Calculated properties

r2SCAN+rVV10 run on Rb2AgVSe4 (Fddd), (100) surface, 7.4 Å film (remark: doubtful: the gap is so narrow that the bands may be crossed or inverted) finished: computed bandgap = 0.02 eV
r2SCAN run on AlIn3O6 (Imm2) finished: formation energy from the elements = -1.96 eV/atom